Crystal; Space group; Case; Functional; Remark; Result
Cd3Al2O6; R3m; -; PBE; doubtful; mean density of states in a window of roughly ±0.4 eV centred on E_F 0.051 states/eV per atom
Ruddlesden–Popper Sr3V2O7; -; -; revPBE; -; calculated band gap 0.00 eV
Li2Ag2Sn2Sb3As; Fmm2; -; PBE; -; distance from Li to its farthest first-shell neighbor 3.384 Å
Li4OI2; -; sheet, +2.25% biaxial strain in its plane; MS2; -; conduction band minimum below the vacuum level 1.18 eV
TiBr3; -; ultrathin sheet, in-plane ε_xx = ε_yy = -0.75%; LDA; -; magnetization M 0.25 μB/atom
anti-CdCl2-type Cs2O; R-3m; -; PBEsol; -; m_h* (harmonic average over directions) 2.314 m_e
ordered HgS0.5Te0.5; P3m1; uniaxially strained by +2% along [0001]; PBEsol; -; lowest zone-centre optic mode frequency (negative when imaginary) 18.73 cm-1
Ta2TiN3; P-6; -; optB88-vdW; -; average volume per atom 11.2 A^3/atom
ordered Sn0.5Si0.5O2; Cmmm; -3% (001) biaxial strain, out-of-plane dimension fixed; PBEsol; without LO-TO splitting; highest phonon wavenumber at q = 0 (without LO–TO splitting) 915 cm-1
Li4Cr3FeO8; C2; -; PBE+U; -; average volume per atom 9.2 A^3/atom
RbFeGeO4; Pnma; -; PBE+U; -; max. atomic spin moment m_s 4.230 μ_B
GeBiSbTe4; I-4m2; -; PBEsol; -; average volume per atom 31.4 A^3/atom